{"compound": "YAlO₃", "space_group": "R3̄c, #167", "system": "(112̄0) slab, 10.5 Å thick layer", "method": "r2SCAN meta-GGA", "valence band maximum below the vacuum level [eV]": 6.8}
{"compound": "Sc₄InN₅", "space_group": "I4/mmm, #139", "system": "(110) slab, 6.8 Å thick layer", "method": "r2SCAN meta-GGA", "mean distance to the closest neighbouring atom [angstrom]": 2.214, "slab thickness between the outermost nuclei [angstrom]": 4.648, "shortest nearest-neighbor distance [angstrom]": 2.184}
{"compound": "TaMo₃N₄", "system": "(101̄0)-cut slab, ~7 Å thick, outermost N replaced by C", "method": "DFT (PBEsol)", "work function φ [eV]": 4.8}
{"compound": "Cd₂ZnS₂Se", "space_group": "Imm2, #44", "method": "DFT (PBE)", "calculated widest band gap in the vicinity of the Fermi level [eV]": 0.891, "calculated energy separation between the highest filled and lowest empty states [eV]": 0.891}
{"compound": "Si6C5Ge", "space_group": "R3", "system": "neutral C vacancy (site 3 of 3), 24-atom cell, from the pure elements", "method": "DFT (PBE)", "remark": "doubtful: it includes the strain energy of another functional's geometry", "formation energy [eV]": 3.0}
{"compound": "SnSiO₄", "space_group": "P2₁, #4", "system": "neutral Oᵢ, 24-atom supercell", "method": "DFT (PBE)", "maximum change in position of a host atom [angstrom]": 0.873}
{"compound": "SnSi2Ge3", "space_group": "I-4m2", "system": "(100) surface, 4.1 Å film, hydrogen-capped", "method": "PBE0@PBE", "calculated VBM–CBM gap [eV]": 2.9}
{"compound": "MgHg2Te3", "space_group": "I-4m2", "system": "(100) surface, 9.2 Å film", "method": "DFT (PBEsol)", "electron affinity χ [eV]": 4.2}